Calculated properties

VKRb2O8 [I-42m, No. 121] / GGA-PBEsol / density: 3.547 g/cm³ / mean distance to the nearest neighbour: 1.815 Å / lattice constant a: 6.919 Å / lattice constant c: 7.608 Å / mean distance from the V site to its 8 nearest neighbours: 1.922 Å
AlIn2Sb3 [Imm2, No. 44] / r²SCAN / density: 5.191 g/cm³ / mean distance to the nearest neighbour: 2.729 Å / lattice constant a: 4.542 Å / lattice constant b: 13.62 Å / lattice constant c: 6.430 Å / mean distance from the Al site to its 4 nearest neighbours: 2.690 Å
LaPbP [P-6m2] / GGA-PBE / density: 7.579 g/cm³ / mean distance to the nearest neighbour: 3.011 Å / lattice constant a: 4.827 Å / lattice constant c: 4.094 Å / mean distance from the La site to its 12 nearest neighbours: 3.458 Å
ordered CuCdAs0.25P0.75 [P-43m, No. 215] / GGA-PBE / density: 6.443 g/cm³ / mean distance to the nearest neighbour: 2.604 Å / lattice constant a: 6.079 Å / mean distance from the Cd site to its 10 nearest neighbours: 2.878 Å
Pt2NiSi6 [Immm] / GGA-PBEsol / density: 7.620 g/cm³ / mean distance to the nearest neighbour: 2.376 Å / lattice constant a: 3.998 Å / lattice constant b: 5.630 Å / lattice constant c: 11.96 Å / mean distance from the Pt site to its 8 nearest neighbours: 2.487 Å
In3PSb2 [Cmmm] / GGA-PBE (remark: doubtful: the cell's symmetry or starting geometry may have kept it from a lower structure) / density: 6.424 g/cm³ / mean distance to the nearest neighbour: 2.899 Å / lattice constant a: 5.987 Å / lattice constant b: 17.95 Å / lattice constant c: 5.956 Å
FeSi2 (iron disilicide) [Fmmm, No. 69] / GGA-PBEsol / density: 5.152 g/cm³ / mean distance to the nearest neighbour: 2.384 Å / lattice constant a: 4.697 Å / lattice constant b: 7.824 Å / lattice constant c: 7.858 Å / mean distance from the Si site to its 15 nearest neighbours: 2.741 Å; vs observed: FeSi2 (β, Cmce): density 4.94 g/cm³ (X-ray)
CuGe3SSe3 [R3m, No. 160] / GGA-PBE / density: 5.578 g/cm³ / mean distance to the nearest neighbour: 2.644 Å / lattice constant a: 3.855 Å / lattice constant c: 38.20 Å / mean distance from the Cu site to its 6 nearest neighbours: 2.655 Å